With a mean-field microkinetic model on rev-vdW-DF2 (worse than guessing on published processes), we obtain for thermal ALD of ScSi on Sc/Si-terminated ScSi(010) (axes c < a < b) from Sc(MeCp)3, then Si3H8 (doses: 10 Pa for 2 s then 100 Pa for 10 s, with 5 s purges) (remark: this model missed its lab check; the model has no silicide that is richer in Si; growth from the precursor alone may be false; the precursor already loosens a ligand as it lands; the model has no sink for the precursor's carbon, so any that stays limits growth; no growth of ScSi; that may be false, as this functional puts deposition too far uphill) a net Sc atom uptake per ALD cycle at 100 °C of 0.00 atoms/nm².